DFT results

According to r2SCAN meta-GGA, Cu2ZnSiSeS3 [No. 8] has a magnetic moment of 0.0 μB/atom.